Computed values

Crystal & Space group & System & Method & Remark & γ$_{surf}$ [J/m²] \\
\hline
MoSi$_3$C$_4$(11-20) & P3m1 & 4.7 Å film & vdW-DF-C09 & doubtful: it includes the strain energy of another functional's geometry & 2.8 \\
Ni$_2$In$_3$(0001) & P-3m1 & 10.5 Å film & LDA & doubtful: it includes the strain energy of another functional's geometry & 1.3 \\
CuAl$_3$(111) & Pm-3m & 6.7 Å film & PBEsol & - & 0.9 \\
ScAg$_2$(001) & I4/mmm & 9.0 Å film & PET-OMat-S (machine-learned potential) & - & 1.2 \\